wurtzite BeO (P63mc), H interstitial (H(i)), C3v-symmetric defect, net charge -1 / r²SCAN / mean distance from H to 3 Be neighbours (for the defect's H): 1.429 Å / net spin moment: 0 μB